{"formula": "Ag3Co3Sn2", "sg": "P4mm, tetragonal", "xc": "AM05", "total magnetic moment per atom [μB/atom]": 0.5}
{"formula": "Sr2CuWO6", "sg": "Fm-3m", "xc": "r²SCAN", "total magnetic moment per atom [μB/atom]": 0.1}
{"formula": "MnPSe3 (manganese phosphorus triselenide)", "sg": "R-3, rhombohedral", "xc": "LDA", "total magnetic moment per atom [μB/atom]": 0.0}
{"formula": "FePtB", "sg": "Fmmm, orthorhombic", "xc": "PW91", "total magnetic moment per atom [μB/atom]": 0.8}
{"formula": "MnVO3", "sg": "R-3, rhombohedral", "xc": "PBEsol", "total magnetic moment per atom [μB/atom]": 0.8}
{"formula": "Bi2RuAlO6", "sg": "C2/m", "case": "at 3 GPa", "xc": "r²SCAN", "remark": "doubtful", "total magnetic moment per atom [μB/atom]": 0.1}
{"formula": "RbCuAlN2", "sg": "P-4m2, tetragonal", "xc": "r²SCAN", "total magnetic moment per atom [μB/atom]": 0.2}
{"formula": "CoAl", "sg": "P63/mmc", "case": "spins alternating (11-20) planes", "xc": "PBE", "total magnetic moment per atom [μB/atom]": 0.0}
{"formula": "Ca4AuMnO6", "sg": "Cmcm, orthorhombic", "xc": "r²SCAN", "total magnetic moment per atom [μB/atom]": 0.3}
{"formula": "Fe2CoNi", "sg": "P4/mmm, tetragonal", "xc": "LDA", "total magnetic moment per atom [μB/atom]": 1.9}
{"formula": "Hf3V2CN4", "sg": "R3m", "xc": "PBE", "remark": "doubtful: the run may have ended in a false, metastable or unconverged electronic or spin state", "total magnetic moment per atom [μB/atom]": 0.1}
{"formula": "Gd3Pd4Bi8", "sg": "Pbam, orthorhombic", "xc": "PBE+U", "total magnetic moment per atom [μB/atom]": 0.5}
{"formula": "Cr5FeSe3Te3", "sg": "P3m1, trigonal", "xc": "PBEsol", "total magnetic moment per atom [μB/atom]": 1.5}
{"formula": "GdAuAs2", "sg": "Cmce, orthorhombic", "xc": "PBE+U", "total magnetic moment per atom [μB/atom]": 0.0}
{"formula": "MnAu", "sg": "Pm-3m", "xc": "PBE+SOC", "remark": "not the ground state", "total magnetic moment per atom [μB/atom]": 2.0}
{"formula": "MnB4 (manganese tetraboride)", "sg": "Pnnm, orthorhombic", "case": "collinear AFM, moments changing sign from one (001) plane to the next", "xc": "PBE", "total magnetic moment per atom [μB/atom]": 0.0}
{"formula": "TiCrC", "sg": "P3m1, trigonal", "xc": "LDA", "total magnetic moment per atom [μB/atom]": 0.1}
{"formula": "NaTiNb2O6", "sg": "P4/mmm, tetragonal", "xc": "PBEsol", "total magnetic moment per atom [μB/atom]": 0.2}
{"formula": "Ag2Co2AlGaO6", "sg": "Pmm2, orthorhombic", "case": "+1.2% biaxial strain parallel to (001)", "xc": "PBE", "remark": "not the ground state", "total magnetic moment per atom [μB/atom]": 0.5}
{"formula": "FeCoPt2", "sg": "Cmmm", "xc": "r²SCAN", "total magnetic moment per atom [μB/atom]": 1.5}
{"formula": "MnS2 (manganese disulfide)", "sg": "Pnnm, orthorhombic", "xc": "PBE", "total magnetic moment per atom [μB/atom]": 0.0}
{"formula": "Li3Os3PdO8", "sg": "R-3m, rhombohedral", "xc": "PBEsol", "total magnetic moment per atom [μB/atom]": 0.2}
{"formula": "CsCeO2", "sg": "P4/mmm, tetragonal", "xc": "LDA", "total magnetic moment per atom [μB/atom]": 0.1}
{"formula": "CuMnO2", "sg": "P-1, triclinic", "case": "at 4.5 GPa", "xc": "PBE", "total magnetic moment per atom [μB/atom]": 0.0}